Calculated properties

Calculations on ordered Mg0.25Cd0.25Zn0.25Hg0.25Te (space group Aem2) with LDA (remark: doubtful: it includes the strain energy of another functional's geometry) yield an excess enthalpy over a mechanical mixture of Pmm2 MgCdHg2Te4 and Pmm2 MgCdZn2Te4 of -2.592 meV per atom.